Simulation summary

[HSE03] LaZnGa2 in No. 166: density of states within about 0.2 eV of the Fermi energy = 0.329 states/eV per atom, mean Fermi velocity ⟨vF⟩ = 6.418 10⁵ m/s
[vdW-DF2] AuAlTe2 in No. 122, same cell size and shape as AuGaTe2: theoretical band gap = 0.00 eV
[HSE06 hybrid DFT] CdZn5SSe5 in No. 8: mean atomic volume = 23.5 Å^3/atom
[r2SCAN meta-GGA] Cd2HfZn3 in No. 123, same cell size and shape as Mg2HfZn3: average nearest-neighbor distance = 2.818 angstrom, ⟨dNN⟩ (Cd site, 14-fold coordination) = 3.008 angstrom
[PBEsol+D3(BJ)] Sr2Ag2AsPO8 in No. 38 (remark: doubtful: it includes the strain energy of another functional's geometry): ΔH_mix relative to SrAgAsO4 (Cmcm) and SrAgPO4 (Cmcm) = 3.466 meV/atom
[r2SCAN meta-GGA] Rb2AuAgS2 in No. 12: ⟨dNN⟩ (S site, 2-fold coordination) = 2.363 angstrom
[DFT (PBEsol)] ordered SrNiSi2.5Ge0.5 in No. 38, pressurized to 2 GPa: theoretical band gap = 0.00 eV
[DFT-LDA] KAg2AsCl6 in No. 148: CBM effective mass = 0.95 m_0
[r2SCAN meta-GGA] LaCoNiP2 in No. 119, +2% (001) biaxial strain, out-of-plane dimension fixed: net spin moment = 0.36 μB/atom
[r2SCAN meta-GGA] Hf4InGeN2 in No. 187, same cell size and shape as Hf4InSnN2: average nearest-neighbor distance = 2.458 angstrom, ⟨dNN⟩ (Ge site, 12-fold coordination) = 3.060 angstrom
[HSE06 hybrid DFT] RbIrSe2 in P-3m1: theoretical band gap = 2.01 eV
[LAK] MgZn3O4 in I4/mmm (remark: doubtful: it includes the strain energy of another functional's geometry): ΔEf = -1.98 eV atom⁻¹
[Stillinger-Weber (force field)] ordered Cd0.75Hg0.25Te in No. 160: mean atomic volume = 33.9 Å^3/atom
[MS-PBEl] YCuIn3 in No. 107: density of states within about 0.2 eV of the Fermi energy = 0.215 states/eV per atom
[r2SCAN meta-GGA] Sc3Co in No. 194 (remark: without LO-TO splitting): highest phonon wavenumber at q = 0 (without LO–TO splitting) = 272 1/cm
[DFT (PBEsol)] SrO2 in Immm, at 2.5 GPa: minimum optical phonon frequency ω_min at the Γ point (imaginary modes negative) = 192.7 1/cm